Task: estimate the PET-MAD-S 1.6 (machine-learned potential) result for CdZnTe2 in Pmm2, orthorhombic (biaxially strained by +1.5% in the (001) plane).
Answer: energy relative to the unstrained cell 2.196 meV/atom and mean in-plane stress, positive in tension 0.715 GPa

Q: What does vdW-DF2 give for Zn3GeO4 in R3m (+1% biaxial strain in the (0001) plane)?
A: The energy relative to the unstrained cell is 1.843 meV/atom and the mean in-plane stress, positive in tension is 2.078 GPa.